Simulation summary

TaTiFeO₆ [P4₂nm, #102] by r2SCAN+U => averaged Fe self-IFC 220 N/m, averaged Ti self-IFC 290 N/m, averaged Ta self-IFC 421 N/m, averaged O self-IFC 215 N/m
O-form P₂O₅ by r2SCAN => averaged P self-IFC 1025 N/m, averaged O self-IFC 427 N/m